Computed values

Calculations on Mg2CaHgS4 (space group R3m, no. 160) with PBE yield an orientationally averaged effective hole mass (harmonic average) of 0.635 m_0.